| formula | space group | method | remark | formation energy from the elements [eV/atom] | expt. |
|---|---|---|---|---|---|
| Ti2Co3Al | R-3m | TPSS | doubtful: it includes the strain energy of another functional's geometry | -0.4 | - |
| Lu2FeZnO6 | R-3 | PBEsol | - | -2.4 | - |
| SbCu | P63/mmc | PET-OMat-S (machine-learned potential) | - | 0.0 | - |
| ordered LiMg0.75Zn0.25As | P-43m | PBEsol+D3(BJ) | doubtful: it includes the strain energy of another functional's geometry | -0.7 | - |
| HgSnBi2 | I-42d | BEEF-vdW | doubtful: it includes the strain energy of another functional's geometry | 0.2 | - |
| SrRh3Sn2 | P6mm | HSE06 | - | -0.7 | - |
| Hf3MoC2Si2 | P3m1 | HSE06 | doubtful: it includes the strain energy of another functional's geometry | -0.7 | - |
| SiP | P6_3/mmc | rev-vdW-DF2 | - | 0.1 | SiP (Cmc21): formation enthalpy = -61.9 kJ/mol (298 K) |